Computed values

PBEsol ΔSCF on r²SCAN geometries run on indium phosphide (InP), Sc dopant on an In site (ScIn), charge 0, atom: In with 4 P at 2.56 Å, 4.2 Å from the defect (remark: such values missed their lab check, which had only other elements; one k-point can split like atoms by about 0.3 eV) finished: core-level In 3d binding-energy shift (relative to the perfect crystal) = 0.00 eV
transition-state theory with Eckart tunneling on PW6B95-D3(BJ)//ωB97X-D3(BJ) (ωB97X-V for some structures) run on reaction MoF5(g) + SiHCl3(g) → Mo(SiCl3)F4(g) + HF(g) (remark: not checked against measurements) finished: log10 of the rate constant in cm³ molecule⁻¹ s⁻¹ (100 °C, high-pressure limit) = -35.2, log10 of the rate constant in cm³ molecule⁻¹ s⁻¹ (200 °C, high-pressure limit) = -31.0, log10 of the rate constant in cm³ molecule⁻¹ s⁻¹ (300 °C, high-pressure limit) = -28.3, log10 of the rate constant in cm³ molecule⁻¹ s⁻¹ (400 °C, high-pressure limit) = -26.3
LAK on r²SCAN geometries run on amorphous 3:2:1 indium-gallium-zinc oxide, O atom (bonded to 2 Ga and 1 Zn; 3.57 Å from the defect) at an O vacancy (charge 0; the missing O was bonded to 1 In, 2 Ga and 1 Zn; nearest metals Ga at 1.8 Å, In at 1.8 Å, Zn at 2.5 Å, Ga at 2.5 Å and Ga at 3.5 Å) (remark: such values missed their lab check; a learned potential made the glass) finished: quadrupole coupling C_Q of ¹⁷O = 3.44 MHz
DD-r²SCAN run on 4H-SiC [P63mc], interstitial C next to interstitial O, net spin 1 μB at charge +1 and 0 μB at charge 0 (remark: other motions may carry the capture; such barriers missed their lab check, and real ones can be far lower) finished: Marcus capture barrier (electron capture at charge +1) = 0.09 eV
r2SCAN run on hexagonal La2O3 [P-3m1], Ag on La's site finished: displacement of the Ag atom from the lattice site (charge -4) = 0.64 Å
HSE06 run on Si, interstitial F complexed with interstitial O (F_i–O_i), net spin 1 μB at charge 0 and 0 μB at charge -1, in a metastable form at charge 0 (remark: one charge is never the lowest (negative U)) finished: transition level above valence band (0/-1) = 0.26 eV, transition level below conduction band (0/-1) = 0.88 eV
HSE06 run on theta-Al2O3 [C2/m, No. 12], Al-site vacancy (VAl), on the Al site with 4 O neighbours at a mean 1.77 Å, net spin 3 μB at charge +2 and 2 μB at charge +1 (remark: the same atoms are lower as another defect; the spin is unsure; from an extrapolated curve; such barriers missed their lab check, and real ones can be far lower) finished: classical capture barrier from the configuration-coordinate curves (hole capture at charge +1) = 0.30 eV, Marcus capture barrier (hole capture at charge +1) = 0.32 eV
LDA run on tetragonal (P42/nmc) HfO2 with Al on 6.25% of the cation sites and H on 3.12% of the anion sites, stress-free, one quasi-random Hf30Al2O62H2 cell (remark: not checked against measurements; the tetragonal cell is distorted, and is tetragonal only on average; the cell is held, and may deform if free) finished: mean optical permittivity = 5.12
rev-vdW-DF2 with HSE06 band edges run on cubic SrTiO3 [Pm-3m], Sc on Ti's site, with the pure elements as reservoirs (remark: not checked against measurements) finished: formation energy with Fermi level in mid gap = 0.61 eV, most stable charge with Fermi level in mid gap = -1 e
B2GP-PLYP-D3(BJ)//ωB97X-D3(BJ) run on gas-phase dissociative ionization e⁻ + LaCl2(OSiMe3) → LaCl2⁺ + OSiMe3 + 2 e⁻ (remark: not checked against measurements) finished: thermochemical threshold energy at 0 K = 11.74 eV
ωB97M-V on a saddle from the learned potential OrbMol-v2 run on gas-phase reaction Hf(N(CH3)2)3Cp + cyclo[OSiH2OSiH2] → Hf(OSiH2OSiH2(cyclo[CHCHCHCHCH]))(N(CH3)2)3, second reactant: a molecular model of a siloxane ring of two Si; surface modeled: silica (remark: not checked against measurements; DFT didn't confirm this saddle) finished: transition-state electronic energy relative to the separated reactants (singlet path) = 47.0 kJ/mol
r²SCAN on HSE06 geometries run on monoclinic ZrO2, F dopant on an O site complexed with a Mg dopant on a Zr site (FO–MgZr), charge 0, spin 1/2, on the O site with 3 Zr at a mean 2.09 Å, about C1 symmetry, nucleus: O with 1 Mg at 2.18 Å and 2 Zr at 2.20 to 2.25 Å, with the most spin (remark: this charge is never the stable one; in a test radical the isotropic part was over 25% off the all-electron value) finished: isotropic ¹⁷O hyperfine coupling a = -90.5 MHz, axial ¹⁷O hyperfine coupling b (A∥ = a + 2b) = -118 MHz
r²SCAN-D4/SMD//B3LYP-D4 with 12 explicit outer waters run on ligand-exchange equilibrium [Ta(C2O4)2(OH)2(H2O)]⁻ + C2H2O4 ⇌ [Ta(C2O4)3(H2O)2]⁻ + H2O in water, ligand, in any protonation state: oxalate (remark: not checked against measurements, and ωB97M-V/SMD's mean absolute error on binding constants is 2.5 log units; a species may have a lower form) finished: log10 of the equilibrium constant at 25 °C = 2.2
PBE0-D3(BJ)/SMD//B3LYP-D4 with no outer waters run on the aqueous conversion of [Ce(C4H5O6)(H2O)6]²⁺ (square antiprismatic, doublet, ligand bound by 1 alcohol OH and 1 carboxyl O, protonated at alcohol O, carboxyl O and coordinated alcohol O) to [Ce(C4H5O6)(H2O)6]²⁺ (capped square antiprismatic, doublet, ligand bound by 2 alcohol OH and 1 carboxyl O, protonated at carboxyl O and coordinated alcohol O ×2), ligand, in any protonation state: L-tartrate (remark: not checked against measurements) finished: standard Gibbs energy change at 25 °C = 10.0 kJ/mol
RPBE on r²SCAN geometries run on cubic PtAl2 intermetallic [Fm-3m, No. 225], Cd dopant on an Al site (CdAl) (remark: not checked against measurements) finished: solution energy (against bulk Cd and bulk Al) = 1.28 eV
rev-vdW-DF2 run on the reaction H2* → 2 H* on Mo(321) precovered with 10.8 O per nm², 1.11 nm² cell (remark: not checked against measurements) finished: reaction energy (each species adsorbed separately) = -1.04 eV